{"formula": "Th diffusion along the Σ5 twist grain boundary on the (001) plane of fcc Ir", "xc": "RPBE", "remark": "the same calculation in r2SCAN missed its lab check", "migration energy of the Th–vacancy pair on Ir sites along [310] [eV]": 4.09, "migration energy of the Th–vacancy pair on Ir sites along [-130] [eV]": 4.09}